Calculated properties

Within MACE-MPA-0 (machine-learned potential), TaWB2 (Pm) is found to have a WB–TaB mixing energy (Cmcm endmembers as reference) of -26.98 meV/atom.